First-principles data

compound	symmetry	case	functional	remark	net moment [μB per atom]
NbFePb2O6	No. 225	uniaxial ε_[110] = +2.4%, ε⊥ = 0	r2SCAN	not the ground state	0.50
CuPdPtCo	No. 99	two-up, one-down spin sequence	LDA (VWN)	-	0.25
Ti3Ni2O8	No. 12	-	r2SCAN	-	0.31
Cu6MnTa	No. 123	with the lattice vectors of TaMnNi6	r2SCAN	-	0.53